DFT results

We ran r2SCAN on Ag2C2N2TeS (Pmn2_1, orthorhombic) and found that its E_form is 0.27 eV atom⁻¹.
When phosphorus-site titanium (Ti_P) in BaMnP2S8 (P-3, trigonal) (sublattice concentration 1/6) is calculated with PBEsol (remark: doubtful: the moment doesn't fit the electron count, so bands are partly filled on this k-mesh), the net spin magnetic moment per cell is 8.291 μ_B and the maximum local spin moment is 2.504 μ_B.
We ran HSE06 on Al2C (aluminum carbide) (P6_3/mmc, hexagonal) (remark: doubtful: it includes the strain energy of another functional's geometry) and found that its E_form is -0.09 eV atom⁻¹.
When the (100) surface of CsNaHgTe2 (I-4m2) (7.1 Å film) is calculated with HISS+SOC, the calculated energy gap is 1.26 eV.
When Co substituting for Ni (site 2 of 3) in Y2Ni4ZnAs3 (C222) (1 in 12) is calculated with r2SCAN+rVV10 (remark: doubtful: it includes the strain energy of another functional's geometry), the substitution energy is 0.34 eV.
We ran r2SCAN+D3(BJ) on the (11-20) surface of ZnInPS (R3m) (12.0 Å film) and found that its electron affinity χ is 3.77 eV.
When Ba2SrCaP2O (Immm, orthorhombic) is calculated with optB88-vdW, the E_form is -1.92 eV atom⁻¹.
When Co3In7 (Im-3m) is calculated with r2SCAN+rVV10, the D(E) averaged from about 0.4 eV below to about 0.4 eV above EF is 0.544 states/eV per atom, the spin polarization near the Fermi level is -59.02 % and the maximum local spin moment is 1.294 μ_B.
When palladium-site zirconium (Zr_Pd) in L12 Pd3Sn (Pm-3m, cubic) (sublattice concentration 1/24) is calculated with r2SCAN (remark: doubtful), the substitution energy is -0.46 eV.
When tin-site gallium (Ga_Sn) (next to 3 Ag and 6 Lu) in intermetallic LuAgSn (P31m, trigonal) (sublattice concentration 1/9) is calculated with PBEsol, the D(E) averaged from about 0.4 eV below to about 0.4 eV above EF is 0.269 states/eV per atom.
We ran mBEEF on neutral antisite lanthanum on the calcium sublattice (La_Ca) (site 1 of 2) in intermetallic Ca3Mg4La (P4/mmm, tetragonal) (supercell size: 32 atoms, reference: pure elements) (remark: doubtful: it includes the strain energy of another functional's geometry) and found that its ΔEf is -0.18 eV.
We ran r2SCAN on antimony-site germanium (Ge_Sb) in Ti5CuSb3 (titanium copper antimonide) (P6_3/mcm, hexagonal) (sublattice concentration 1/12) and found that its lattice constant a is 8.114 Å, its lattice constant c is 5.461 Å, its doped-site bond distance d_avg, averaged over the 9 nearest neighbours is 2.770 Å and its ΔV_atom/V_atom is -0.996 %.